gas-phase oxidative-addition TS for Ru(C6H6) + NH3 → RuH(C6H6)(NH2), on the singlet potential energy surface by ωB97X-D3(BJ) => distance between the N and H atoms of the bond being broken 1.36 angstrom, Mayer bond index of the breaking N···H bond 0.46, Ru-N distance (forming bond) 2.03 angstrom, Mayer bond order (MBO) of the Ru–N bond being formed 0.49, Ru-H distance (forming bond) 1.65 angstrom, Mayer bond order (MBO) of the Ru–H bond being formed 0.55
pre-reaction complex of the gas-phase oxidative addition W(CO)5 + NH3 → WH(NH2)(CO)5, spin multiplicity 1 by ωB97X-D3(BJ) => r_N–H (bond cleaved in the reaction) 1.01 angstrom, N-H Mayer bond order (bond broken by the reaction) 0.97, r(W–N) for the bond made in the reaction 2.34 angstrom, MBO of the W–N bond that forms in the reaction 0.40, r(W–H) for the bond made in the reaction 2.87 angstrom, MBO of the W–H bond that forms in the reaction 0.00
gas-phase oxidative-addition TS for CuCl + NH3 → CuH(NH2)Cl, triplet channel by ωB97X-D3(BJ) => distance between the N and H atoms of the bond being broken 1.40 angstrom, Mayer bond index of the breaking N···H bond 0.27, Cu-N distance (forming bond) 1.91 angstrom, Mayer bond order (MBO) of the Cu–N bond being formed 0.57, Cu-H distance (forming bond) 1.73 angstrom, Mayer bond order (MBO) of the Cu–H bond being formed 0.66
gas-phase oxidative addition IrCp(CO) + NH3 → IrH(NH2)Cp(CO) by ωB97X-D3(BJ) => interatomic distance of the former N–H bond in the product 2.43 angstrom, residual N···H Mayer bond order in the product after cleavage of that bond 0.02, length of the newly formed Ir–N bond in the product 2.05 angstrom, Mayer bond order between the newly bonded Ir and N atoms in the product 0.83, length of the newly formed Ir–H bond in the product 1.58 angstrom, Mayer bond order between the newly bonded Ir and H atoms in the product 0.87
gas-phase oxidative-addition TS for Ir(CH2CHCH2)(CO)3 + NH3 → IrH(CH2CHCH2)(NH2)(CO)3, on the singlet potential energy surface by ωB97X-D3(BJ) => distance between the N and H atoms of the bond being broken 1.49 angstrom, Mayer bond index of the breaking N···H bond 0.43, Ir-N distance (forming bond) 2.15 angstrom, Mayer bond order (MBO) of the Ir–N bond being formed 0.50, Ir-H distance (forming bond) 1.65 angstrom, Mayer bond order (MBO) of the Ir–H bond being formed 0.52
transition state of the gas-phase oxidative addition Ir(acac)(CO) + NH3 → IrH(acac)(NH2)(CO), singlet path; acac: acetylacetonate by ωB97X-D3(BJ) => distance between the N and H atoms of the bond being broken 1.52 angstrom, Mayer bond index of the breaking N···H bond 0.33, Ir-N distance (forming bond) 2.04 angstrom, Mayer bond order (MBO) of the Ir–N bond being formed 0.76, Ir-H distance (forming bond) 1.59 angstrom, Mayer bond order (MBO) of the Ir–H bond being formed 0.71
vapor-phase oxidative addition (OA) step MoCl4 + NH3 → MoH(NH2)Cl4 by ωB97X-D3(BJ) (remark: a species has a lower, rearranged form) => interatomic distance of the former N–H bond in the product 3.12 angstrom, residual N···H Mayer bond order in the product after cleavage of that bond 0.00, length of the newly formed Mo–N bond in the product 1.86 angstrom, Mayer bond order between the newly bonded Mo and N atoms in the product 1.47, length of the newly formed Mo–H bond in the product 1.64 angstrom, Mayer bond order between the newly bonded Mo and H atoms in the product 0.76
the transition state of the gas-phase oxidative addition IrCl(CO)3 + NH3 → IrH(NH2)Cl(CO)3, singlet path by ωB97X-D3(BJ) => distance between the N and H atoms of the bond being broken 1.45 angstrom, Mayer bond index of the breaking N···H bond 0.30, Ir-N distance (forming bond) 2.13 angstrom, Mayer bond order (MBO) of the Ir–N bond being formed 0.65, Ir-H distance (forming bond) 1.65 angstrom, Mayer bond order (MBO) of the Ir–H bond being formed 0.61